compound & symmetry & functional & remark & result \\
\hline
monoclinic KCrV₂O₇ & No. 13 & r2SCAN+U & - & elastic stiffness C11 63.7 GPa; elastic stiffness C12 46.6 GPa; elastic stiffness C13 40.7 GPa; elastic stiffness C22 191 GPa; elastic stiffness C23 51.8 GPa; elastic stiffness C33 236 GPa \\
Ca2Ni3ZnAs4 & P-4m2 & r2SCAN meta-GGA & - & elastic stiffness C11 143 GPa; elastic stiffness C12 66.9 GPa; elastic stiffness C13 75.8 GPa; elastic stiffness C33 162 GPa; elastic stiffness C44 43.7 GPa; elastic stiffness C66 28.8 GPa \\
tetragonal Ni₈Bi₈SI & No. 75 & r2SCAN meta-GGA & elastically unstable & elastic stiffness C11 51.3 GPa; elastic stiffness C12 12.6 GPa; elastic stiffness C13 19.9 GPa; elastic stiffness C33 100 GPa; elastic stiffness C44 15.0 GPa; elastic stiffness C66 -2.3 GPa \\
rhombohedral CH₆F₆N₃P & No. 166 & r2SCAN+rVV10 & - & elastic stiffness C11 59.7 GPa; elastic stiffness C12 23.2 GPa; elastic stiffness C13 8.0 GPa; elastic stiffness C33 25.3 GPa; elastic stiffness C44 3.4 GPa; elastic stiffness C14 1.6 GPa \\